## monoclinic MoWO₆ (P2₁), under uniaxial strain of +0.75% in the [100] direction
r2SCAN results
lattice constant a: 3.961 Å
density: 5.661 g/cm³
mean distance to the nearest neighbour: 1.782 Å
shortest distance from W to its first shell of neighbours: 1.765 Å
longest distance from W to its first shell of neighbours: 2.202 Å

## trigonal Li₃CsS₂ (P-3m1), (0001) biaxial strain, ε = -2%
PW91 results
hole mass (harmonic mean over directions): 2.490 m_e

## orthorhombic NiK₂Ge₂O₆ (C222₁)
PBE+U results
largest spin moment on one atom: 1.780 μB

## Be4TeS7 (F-43m)
MACE-MPA-0 (machine-learned potential) results
remark: without LO-TO splitting
top optical phonon: 619 cm-1

## hexagonal NbP (niobium monophosphide) (P-6m2)
revPBE results
density of states within about 0.2 eV of the Fermi level: 0.270 states/eV per atom

## cubic NbNa₃Se₄ (I-43m)
LDA results
volume: 23.8 Å³/atom

## monoclinic Ga₅AlP₆ (Cm), (100) plane strained biaxially by +2%, remaining dimensions unchanged
HSE06@PBE results
calculated band gap: 2.03 eV

## orthorhombic NbTaN₂ (Fdd2)
PBE results
remark: doubtful: it includes the strain energy of another functional's geometry
energy of formation: -1.28 eV/atom